rhombohedral CdSiSeTe$_2$ (R3m) by rev-vdW-DF2 => lattice parameter a 3.836 Å, c lattice constant 30.84 Å, crystallographic density D$_x$ 6.016 g/cc, average nearest-neighbor distance ⟨d$_{NN}$⟩ 2.783 Å, mean spacing of neighbouring layers 10.28 Å
orthorhombic NbVO$_5$ (Pmn2$_1$) by DFT (PBE) => lattice parameter a 3.722 Å, length of lattice vector b 4.111 Å, c lattice constant 12.40 Å, crystallographic density D$_x$ 3.917 g/cc, average nearest-neighbor distance ⟨d$_{NN}$⟩ 1.770 Å, minimum interatomic distance 1.596 Å